| Formula | Symmetry | Method | Remark | Static dielectric constant κ | experiment |
|---|---|---|---|---|---|
| ferroelectric LiNbO3 | R3c, #161 | GGA-PBE | - | 36.9 | static permittivity 28 (single crystal, 298 K, component along modulating field) |
| Ga2Al3B3N8 | Pm, #6 | GGA-PBEsol | - | 11.8 | - |
| In2AlGa3N6 | P1, #1 | GGA-PBEsol | - | 11.3 | - |
| ordered Sc0.5In0.5N | Pmmn, #59 | LDA | - | 40.2 | - |
| CrMoO6 | Pm, #6 | PBE+D3(BJ) | - | 6.9 | - |
| ordered In0.75Ga0.25S | Pm, #6 | GGA-PBEsol | - | 17.6 | - |
| GeO2 | I41/amd, #141 | GGA-PBEsol | - | 11.5 | GeO2 (phase not stated): static permittivity 7.44 (in the basal plane, 298 K, infrared) |
| ordered Rb0.5K0.5AlF4 | Cmmm, #65 | GGA-PBEsol | - | 8.4 | - |
| HfSiC2 | P3m1, #156 | GGA-PBE | - | 17.7 | - |
| Au3PS3 | R3c, #161 | GGA-PBEsol | - | 11.1 | - |
| Rb2Sn2O3 | R-3m, #166 | GGA-PBE | doubtful | 12.5 | - |
| rocksalt NaBr | - | GGA-PBEsol | - | 6.4 | static permittivity 6.44 (298 K, at 1.6 kHz) |
| Y3LuO6 | Cm | GGA-PBEsol | - | 20.0 | - |
| Ca2SbCl | P3m1, #156 | GGA-PBEsol | - | 11.0 | - |
| Zn4Ge2SnSiN8 | P1 | GGA-PBE | - | 11.5 | - |
| SnPb3I8 | P-3m1 | PBE+D3(BJ) | - | 18.0 | - |
| ScInF6 | R-3, #148 | GGA-PBEsol | - | 6.7 | - |
| sphalerite-type ZnTe | - | LDA | doubtful | 11.3 | static permittivity 9.67 (sphalerite) |
| MgO | Fm-3m | GGA-PBEsol | - | 10.0 | static permittivity 9.8 (bulk) |
| ordered Zr0.5Ti0.5O2 | Pmc21, #26 | GGA-PBEsol | - | 16.7 | Zr0.5Ti0.5O2 (ordered (low-temperature form)): static permittivity 38.3 (ceramic, at 8.7 GHz, 94% dense, slow cooled, cation-ordered) |
| ordered ScAl0.5Ga1.5As3 | P31m, #157 | GGA-PBEsol | doubtful | 15.2 | - |
| ordered Hf0.25Zr0.25Ti0.5O2 | I-4m2, #119 | GGA-PBE | - | 27.0 | - |
| HfGeSn2O8 | Immm, #71 | GGA-PBE | doubtful | 19.5 | - |
| SrCaOsH6 | F-43m, #216 | GGA-PBEsol | - | 11.3 | - |